{"compound": "the (22-45) twin boundary in WC-type MoP", "method": "r²SCAN + Landauer transport", "remark": "this method missed its lab check on pure metals' clean boundaries", "specific resistance [fΩ m²]": 1.95, "electron reflection coefficient R (mean) [%]": 58.1, "area-normalized Landauer conductance [×10¹⁵ S/m²]": 0.2980}
{"compound": "the fcc Rh(111) / fcc Ir(111) junction", "system": "mean of 3 small samples, listed from the bottom up, strained by up to 0.6%, close-packed rows parallel, with about 25% of the atoms exchanged at random between the two interfacial planes", "method": "r²SCAN + Landauer transport", "remark": "this method missed its lab check on sharp joins of pure metals; the mixing is imposed, and needn't be stable; it has moments that may be an artifact", "specific resistance [fΩ m²]": 0.0718}
{"compound": "Σ5 (210)[001] symmetric tilt grain boundary in bcc Nb", "method": "LAK + Landauer transport", "remark": "the same calculation in r2SCAN missed its lab check", "specific resistance [fΩ m²]": 0.540, "electron reflection coefficient R (mean) [%]": 50.3, "area-normalized Landauer conductance [×10¹⁵ S/m²]": 0.9317}
{"compound": "the bcc Mo(110) / one sheet of graphene / bcc Mo(110) junction", "system": "listed from the bottom up, matched at 6:8:6 surface cells, strained by up to 2.3%, each crystal's close-packed rows turned from the last one's by 7° then 7°, taking the sheet's zigzag rows", "method": "PBEsol + Landauer transport", "remark": "the same calculation in r2SCAN missed its lab check on sharp joins of pure metals; an idealized interface; a layer is distorted or partly rebuilt", "specific resistance [fΩ m²]": 2.67, "electron reflection coefficient R (mean) [%]": 76.4, "area-normalized Landauer conductance [×10¹⁵ S/m²]": 0.2858}
{"compound": "intrinsic stacking fault on (1 1 1) with displacement vector 1/6[1 1 -2] in fcc Ir", "method": "LAK + Landauer transport", "remark": "the same calculation in r2SCAN missed its lab check", "specific resistance [fΩ m²]": 0.137, "electron reflection coefficient R (mean) [%]": 20.4, "area-normalized Landauer conductance [×10¹⁵ S/m²]": 1.483}
{"compound": "the bcc Mo(110) / Al-terminated Cmmm Al2Ti(001) junction", "system": "listed from the bottom up, matched at 14:4 surface cells, strained by up to 2.4%, each crystal's close-packed rows turned from the last one's by 5°", "method": "r²SCAN + Landauer transport", "remark": "this method missed its lab check on sharp joins of pure metals; an idealized interface", "specific resistance [fΩ m²]": 3.76, "average reflection probability R for electrons incident from the lower Mo side [%]": 84.9, "mean backscattering probability for electrons from the upper Al2Ti [%]": 47.2, "area-normalized Landauer conductance [×10¹⁵ S/m²]": 0.1756}
{"compound": "bcc Mo(110) / Al-terminated θ-CuAl2(110) junction", "system": "stack given from the bottom upwards, 11:4 matched surface cells, coherency strain up to 2.6%, azimuthal misorientation 13° between successive crystals' close-packed rows", "method": "r²SCAN + Landauer transport", "remark": "this method missed its lab check on sharp joins of pure metals; an idealized interface; may not be converged; a lower structure may exist", "specific resistance [fΩ m²]": 2.20, "average reflection probability R for electrons incident from the lower Mo side [%]": 72.6, "mean backscattering probability for electrons from the upper CuAl2 [%]": 64.1, "area-normalized Landauer conductance [×10¹⁵ S/m²]": 0.3110}
{"compound": "Σ13(510)[001] symmetric tilt GB in fcc Rh", "method": "LAK + Landauer transport", "remark": "the same calculation in r2SCAN missed its lab check", "specific resistance [fΩ m²]": 0.324, "electron reflection coefficient R (mean) [%]": 43.6, "area-normalized Landauer conductance [×10¹⁵ S/m²]": 1.347}
{"compound": "the C11b MoSi2(110) / 11 atomic planes of Ta-terminated rock-salt TaN(111) / C11b MoSi2(110) junction", "system": "listed from the bottom up, matched at 3:7:3 surface cells, strained by up to 3.3%, each crystal's close-packed rows turned from the last one's by 19° then 19°", "method": "LAK + Landauer transport", "remark": "the same calculation in r2SCAN missed its lab check on sharp joins of pure metals; an idealized interface; sensitive to the cell, as the crystal has few channels; a lower structure may exist", "specific resistance [fΩ m²]": 15.7, "electron reflection coefficient R (mean) [%]": 62.7, "area-normalized Landauer conductance [×10¹⁵ S/m²]": 0.04002}
{"compound": "the Σ3 (111)[1-10] symmetric tilt grain boundary in CsCl-type IrAl", "method": "r²SCAN + Landauer transport", "remark": "this method missed its lab check on pure metals' clean boundaries; may not be converged", "specific resistance [fΩ m²]": 9.51, "electron reflection coefficient R (mean) [%]": 74.7, "area-normalized Landauer conductance [×10¹⁵ S/m²]": 0.07853}
{"compound": "asymmetric 61.9° grain boundary (1 -5 5)/(-7 -1 1) (Σ17) in fcc Al", "method": "LAK + Landauer transport", "remark": "the same calculation in r2SCAN missed its lab check", "specific resistance [fΩ m²]": 0.384, "mean electron reflection probability for incidence from the (1 -5 5) grain [%]": 32.5, "mean electron reflection probability for incidence from the (-7 -1 1) grain [%]": 36.8, "area-normalized Landauer conductance [×10¹⁵ S/m²]": 0.9041}
{"compound": "the asymmetric 70° grain boundary (1 -1 0)/(5 -1 -12) in C11b WSi2", "method": "LAK + Landauer transport", "remark": "the same calculation in r2SCAN missed its lab check on pure metals' clean boundaries; sensitive to the cell, as the crystal has few channels", "specific resistance [fΩ m²]": 12.8, "mean electron reflection probability for incidence from the (1 -1 0) grain [%]": 61.0, "mean electron reflection probability for incidence from the (5 -1 -12) grain [%]": 66.5, "area-normalized Landauer conductance [×10¹⁵ S/m²]": 0.04985}
{"compound": "asymmetric 54.0° grain boundary (-2 -11 8)/(-4 -1 2) (Σ63) in CsCl-type NiAl", "method": "PBEsol + Landauer transport", "remark": "the same calculation in r2SCAN missed its lab check on pure metals' clean boundaries; may depend on the cell's size; may not be converged", "specific resistance [fΩ m²]": 0.622, "mean electron reflection probability for incidence from the (-2 -11 8) grain [%]": 39.4, "mean electron reflection probability for incidence from the (-4 -1 2) grain [%]": 38.7, "area-normalized Landauer conductance [×10¹⁵ S/m²]": 0.6281}
{"compound": "the CsCl-type RhAl(110) / 7 atomic planes of N-terminated rock-salt TaN(111) / CsCl-type RhAl(110) junction", "system": "listed from the bottom up, matched at 8:12:8 surface cells, strained by up to 2.9%, each crystal's close-packed rows turned from the last one's by 7° then 7°", "method": "r²SCAN + Landauer transport", "remark": "this method missed its lab check on sharp joins of pure metals; an idealized interface; a layer is distorted or partly rebuilt", "specific resistance [fΩ m²]": 15.4, "electron reflection coefficient R (mean) [%]": 86.0, "area-normalized Landauer conductance [×10¹⁵ S/m²]": 0.05598}
{"compound": "asymmetric 35.4° grain boundary (1 -4 1)/(-11 -4 5) (Σ27) in fluorite CoSi2", "method": "PBEsol + Landauer transport", "remark": "the same calculation in r2SCAN missed its lab check on pure metals' clean boundaries; may depend on the cell's size; may not be converged", "specific resistance [fΩ m²]": 2.17, "electron reflection coefficient R (mean) [%]": 63.8, "area-normalized Landauer conductance [×10¹⁵ S/m²]": 0.2931}
{"compound": "the fcc Rh(111) / 4 atomic planes of hcp Ru(0001) / fcc Rh(111) junction", "system": "listed from the bottom up, strained by up to 0.4%, close-packed rows parallel, the two leads twinned", "method": "LAK + Landauer transport", "remark": "the same calculation in r2SCAN missed its lab check on sharp joins of pure metals; an idealized interface", "specific resistance [fΩ m²]": 0.491, "electron reflection coefficient R (mean) [%]": 52.2, "area-normalized Landauer conductance [×10¹⁵ S/m²]": 1.064}
{"compound": "asymmetric 73° grain boundary (1 0 -1)/(2 -1 -9) in D023 Al3Zr", "method": "PBEsol + Landauer transport", "remark": "the same calculation in r2SCAN missed its lab check on pure metals' clean boundaries", "specific resistance [fΩ m²]": 3.08, "mean electron reflection probability for incidence from the (1 0 -1) grain [%]": 58.9, "mean electron reflection probability for incidence from the (2 -1 -9) grain [%]": 52.0, "area-normalized Landauer conductance [×10¹⁵ S/m²]": 0.1802}
{"compound": "the Σ3 (111)[1-10] symmetric tilt grain boundary (coherent twin) in fcc Ag", "method": "PBEsol + Landauer transport", "remark": "the same calculation in r2SCAN missed its lab check", "specific resistance [fΩ m²]": 0.0145, "electron reflection coefficient R (mean) [%]": 1.23, "area-normalized Landauer conductance [×10¹⁵ S/m²]": 0.8520}
{"compound": "Σ83 (735)[11-2] symmetric tilt grain boundary in CsCl-type RhAl", "method": "r²SCAN + Landauer transport", "remark": "this method missed its lab check on pure metals' clean boundaries; may not be converged", "specific resistance [fΩ m²]": 3.33, "electron reflection coefficient R (mean) [%]": 58.5, "area-normalized Landauer conductance [×10¹⁵ S/m²]": 0.1755}
{"compound": "the CsCl-type RuAl(110) / 7.9 N atoms per nm² / CsCl-type RuAl(110) junction", "system": "listed from the bottom up, close-packed rows parallel", "method": "LAK + Landauer transport", "remark": "the same calculation in r2SCAN missed its lab check on sharp joins of pure metals; an idealized interface; a lower structure may exist", "specific resistance [fΩ m²]": 1.78, "electron reflection coefficient R (mean) [%]": 70.6, "area-normalized Landauer conductance [×10¹⁵ S/m²]": 0.3979}
{"compound": "(31-44) twin boundary in WC-type WC", "method": "r²SCAN + Landauer transport", "remark": "this method missed its lab check on pure metals' clean boundaries", "specific resistance [fΩ m²]": 5.87, "electron reflection coefficient R (mean) [%]": 61.3, "area-normalized Landauer conductance [×10¹⁵ S/m²]": 0.1045}
{"compound": "the (211) twin boundary in C54 TiSi2", "system": "with a the shortest axis and c the longest", "method": "LAK + Landauer transport", "remark": "the same calculation in r2SCAN missed its lab check on pure metals' clean boundaries", "specific resistance [fΩ m²]": 2.35, "electron reflection coefficient R (mean) [%]": 60.7, "area-normalized Landauer conductance [×10¹⁵ S/m²]": 0.2587}
{"compound": "C2/m CuAl(010) / 4 atomic planes of hcp Ru(0001) / C2/m CuAl(010) junction", "system": "layers given from bottom to top, coincidence supercell of 1:11:1 surface cells, strain ≤ 3.5%, close-packed directions rotated by 5° then 5° from one crystal to the next", "method": "PBEsol + Landauer transport", "remark": "the same calculation in r2SCAN missed its lab check on sharp joins of pure metals; an idealized interface", "specific resistance [fΩ m²]": 3.45, "electron reflection coefficient R (mean) [%]": 68.7, "area-normalized Landauer conductance [×10¹⁵ S/m²]": 0.1988}
{"compound": "Σ83 (735)[11-2] symmetric tilt grain boundary in bcc W", "method": "r²SCAN + Landauer transport", "remark": "this method missed its lab check; may not be converged", "specific resistance [fΩ m²]": 1.35, "electron reflection coefficient R (mean) [%]": 52.9, "area-normalized Landauer conductance [×10¹⁵ S/m²]": 0.3918}
{"compound": "the L12 Al3Sc(111) / 27.7 O atoms per nm² / L12 Al3Sc(111) junction", "system": "listed from the bottom up, close-packed rows parallel, the two leads aligned", "method": "r²SCAN + Landauer transport", "remark": "this method missed its lab check on sharp joins of pure metals; an idealized interface; tunneling, so only an order of magnitude; a lower structure may exist", "specific resistance [fΩ m²]": 280, "electron reflection coefficient R (mean) [%]": 99.4, "area-normalized Landauer conductance [×10¹⁵ S/m²]": 0.003543}
{"compound": "bcc Mo(110) / Lu-terminated CrB-type LuSi(010) junction", "system": "stack given from the bottom upwards, 9:4 matched surface cells, coherency strain up to 1.5%, azimuthal misorientation 19° between successive crystals' close-packed rows", "method": "LAK + Landauer transport", "remark": "the same calculation in r2SCAN missed its lab check on sharp joins of pure metals; an idealized interface", "specific resistance [fΩ m²]": 4.51, "average reflection probability R for electrons incident from the lower Mo side [%]": 86.4, "mean backscattering probability for electrons from the upper LuSi [%]": 50.9, "area-normalized Landauer conductance [×10¹⁵ S/m²]": 0.1520}
{"compound": "Ti(0001)/Cu(111) interface (hcp/fcc)", "system": "stack given from the bottom upwards, 3:4 matched surface cells, coherency strain up to 0.3%, azimuthal misorientation 30° between successive crystals' close-packed rows", "method": "LAK + Landauer transport", "remark": "the same calculation in r2SCAN missed its lab check; an idealized interface; may not be converged", "specific resistance [fΩ m²]": 5.12, "average reflection probability R for electrons incident from the lower Ti side [%]": 76.0, "electron reflection coefficient R (mean), top Cu side incidence [%]": 85.8, "area-normalized Landauer conductance [×10¹⁵ S/m²]": 0.1581}
{"compound": "Σ11 (110) twist grain boundary in fcc Cu", "method": "r²SCAN + Landauer transport", "remark": "this method missed its lab check", "specific resistance [fΩ m²]": 0.222, "electron reflection coefficient R (mean) [%]": 20.7, "area-normalized Landauer conductance [×10¹⁵ S/m²]": 0.9306}
{"compound": "the C54 TiSi2(001) / 4 atomic planes of rock-salt TiN(001) / C54 TiSi2(001) junction", "system": "listed from the bottom up, matched at 5:12:5 surface cells, strained by up to 3.9%, each crystal's close-packed rows turned from the last one's by 15° then 15°, with a the shortest axis and c the longest", "method": "PBEsol + Landauer transport", "remark": "the same calculation in r2SCAN missed its lab check on sharp joins of pure metals; an idealized interface; may not be converged", "specific resistance [fΩ m²]": 3.86, "electron reflection coefficient R (mean) [%]": 66.8, "area-normalized Landauer conductance [×10¹⁵ S/m²]": 0.1733}
{"compound": "the bcc W(110) / 3 atomic planes of N-terminated rock-salt TiN(111) / bcc W(110) junction", "system": "listed from the bottom up, matched at 10:9:10 surface cells, strained by up to 1.3%, close-packed rows parallel", "method": "r²SCAN + Landauer transport", "remark": "this method missed its lab check on sharp joins of pure metals; an idealized interface", "specific resistance [fΩ m²]": 2.69, "electron reflection coefficient R (mean) [%]": 68.6, "area-normalized Landauer conductance [×10¹⁵ S/m²]": 0.2553}
{"compound": "fcc Ag(111) / fcc Ir(111) interface", "system": "stack given from the bottom upwards, 12:13 matched surface cells, coherency strain up to 1.3%, azimuthal misorientation 16° between successive crystals' close-packed rows", "method": "r²SCAN + Landauer transport", "remark": "this method missed its lab check; an idealized interface", "specific resistance [fΩ m²]": 0.712, "average reflection probability R for electrons incident from the lower Ag side [%]": 25.7, "electron reflection coefficient R (mean), top Ir side incidence [%]": 65.4, "area-normalized Landauer conductance [×10¹⁵ S/m²]": 0.6395}
{"compound": "the bcc Mo(110) / about 10 Å of melt-quenched MoO2 / bcc Mo(110) junction", "system": "the lowest in energy of 3 small samples, listed from the bottom up, close-packed rows parallel", "method": "LDA + Landauer transport", "remark": "the same calculation in r2SCAN missed its lab check on sharp joins of pure metals; a learned potential made the glass; the film has reacted with the leads; its magnetic state is unsure", "specific resistance [fΩ m²]": 6.24, "electron reflection coefficient R (mean) [%]": 88.3, "area-normalized Landauer conductance [×10¹⁵ S/m²]": 0.1415}